C14H13F2N3O2S [P-1, #2] by r2SCAN+rVV10 shifted to the HSE06 gap => refractive index at 589 nm in a direction 23° from the a axis 1.68, refractive index n for 589 nm light polarised at 9° to the c axis 1.83, refractive index at 589 nm in a direction 25° from the b axis 2.13